PbZnSe2, sheet by hybrid DFT (HSE06) -> computed bandgap energy 1.1 eV
titanium orthosilicate (No. 141) by ωB97X -> computed bandgap energy 9.6 eV
Zr3Hf3N2 (No. 155), periodic 1/1 multilayer by WC -> computed bandgap energy 0.0 eV
AlHfTi6 (No. 164), periodic 2/2 multilayer by hybrid DFT (HSE06) -> computed bandgap energy 0.0 eV
IrRh3 (No. 139) by DFT (r2SCAN) -> computed bandgap energy 0.0 eV
Ni3Sr (No. 166) by DFT (PBEsol) -> computed bandgap energy 0.0 eV
Ga3InN2As2 (No. 115) by hybrid DFT (HSE06) -> computed bandgap energy 0.0 eV
RuPSe (P21/c) by DFT (r2SCAN) -> computed bandgap energy 0.3 eV
SnAt2, sheet, two layers, turned 180°, At over At by MGGAC -> computed bandgap energy 2.0 eV
L12 TiIr3 (Pm-3m) by hybrid DFT (HSE06) -> computed bandgap energy 0.0 eV
Pd2Lu2Li2SiGe (No. 156), periodic 3/3 multilayer by TASK -> computed bandgap energy 0.6 eV
PdErAsP (No. 129) by PBEsol+DMFT (remark: 4f levels left out) -> computed bandgap energy 0.0 eV
Sr2FeCuO4 (C2/m), 2 + 2 superlattice by hybrid DFT (HSE06) (remark: not the ground state) -> computed bandgap energy 1.8 eV
Ni3Pt4Mn (No. 139) by DFT (PBEsol) -> computed bandgap energy 0.0 eV
B1 cadmium telluride by hybrid DFT (HSE06) -> computed bandgap energy 0.0 eV; vs expt.: CdTe (sphalerite, F-43m): band gap = 1.5 eV (at Γ)
Au2Cs2TeSe (No. 38), periodic 1/1 multilayer by DD-RSH-CAM -> computed bandgap energy 3.2 eV
CoNbSi (No. 216) by hybrid DFT (HSE06) -> computed bandgap energy 1.6 eV
Te2Se, sheet, two layers, parallel, Te over Se by DFT (LDA) -> computed bandgap energy 0.3 eV
WMoZr2Se8 (No. 6), periodic 2/2 multilayer by HSE06+D3(BJ) -> computed bandgap energy 0.0 eV
Cr2Co2SiGe (P-6m2), 3 + 3 superlattice by DFT (PBEsol) -> computed bandgap energy 0.0 eV
NbWFe2Co8 (P-4m2), 1 + 1 superlattice by mBEEF -> computed bandgap energy 0.0 eV
Au3Ag3In2Sb2 (No. 25), periodic 1/1 multilayer by DFT (PBEsol) -> computed bandgap energy 0.0 eV
WSTe, isolated sheet, 2L, parallel, top-layer S over bottom-layer Te by HSE06@PBE -> computed bandgap energy 0.6 eV
MnNiS2 (P-4m2) by PBEsol+DMFT -> computed bandgap energy 0.0 eV